Compound & Symmetry & System & Functional & Remark & Result \\
\hline
Y3Fe2Hg & P4/mmm, no. 123 & - & HSE & not the ground state; doubtful & frequency of the lowest Γ-point optical mode (negative values denote imaginary frequencies) 61.16 cm⁻¹ \\
SbN9 & R-3, no. 148 & - & r2SCAN+D3(BJ) & - & frequency of the lowest Γ-point optical mode (negative values denote imaginary frequencies) 63.54 cm⁻¹ \\
LaIr2SiAs & I4mm, no. 107 & - & GGA-PBEsol & - & frequency of the lowest Γ-point optical mode (negative values denote imaginary frequencies) 96.02 cm⁻¹; phonon-limited in-plane resistivity ρab at room temperature 38.01 uOhm cm; phonon-induced electrical resistivity in the c direction at room temperature 15.53 uOhm cm; EPC constant λ 0.337; mean free path le of conduction electrons at room temperature 7.663 nm \\
Ti2PtAl3 & R-3m, no. 166 & - & HSE & - & frequency of the lowest Γ-point optical mode (negative values denote imaginary frequencies) 87.12 cm⁻¹ \\
Fe2RuIn3 & P4/mmm & - & GGA-PBEsol & - & frequency of the lowest Γ-point optical mode (negative values denote imaginary frequencies) 77.06 cm⁻¹ \\
SnS2 (tin disulfide) & R-3m, no. 166 & +1.5% uniaxial strain along [1-100] & rVV10 & - & frequency of the lowest Γ-point optical mode (negative values denote imaginary frequencies) 24.92 cm⁻¹ \\
Cs2SnClBr5 & I4mm, no. 107 & on the lattice of Cs2GeClBr5 & HSE & - & frequency of the lowest Γ-point optical mode (negative values denote imaginary frequencies) 28.00 cm⁻¹ \\
MnNi2Zn4 & R-3m, no. 166 & - & r²SCAN & - & frequency of the lowest Γ-point optical mode (negative values denote imaginary frequencies) 53.61 cm⁻¹ \\
Al6AsP2Sb3 & C2/m, no. 12 & - & r²SCAN & - & frequency of the lowest Γ-point optical mode (negative values denote imaginary frequencies) 80.39 cm⁻¹ \\
BaAuGa3 & I4mm, no. 107 & - & HISS & - & frequency of the lowest Γ-point optical mode (negative values denote imaginary frequencies) 69.96 cm⁻¹ \\
Al7P2As3Sb2 & R3m, no. 160 & +1.5% biaxial strain in the (10-10) plane & GGA-PBEsol & - & frequency of the lowest Γ-point optical mode (negative values denote imaginary frequencies) 35.10 cm⁻¹ \\
InGa2Se2 & Cm, no. 8 & on the lattice of InGa2Te2 & r²SCAN & - & frequency of the lowest Γ-point optical mode (negative values denote imaginary frequencies) 12.86 cm⁻¹ \\